First-principles data

formula, case, method, remark, IR intensity per cell with the field normal to the surface [km/mol]
"O-covered Mo(110) (2×1, 0.5 ML, threefold hollows)", "band of the umbrella of CH3 bonded to Si (3 modes per cell) at the reacting site after the step SiMe3(NMe2) → SiMe3* + NMe2*, supercell cross-section 1.1 nm²", rev-vdW-DF2, not checked against measurements; the product may have lower forms, 11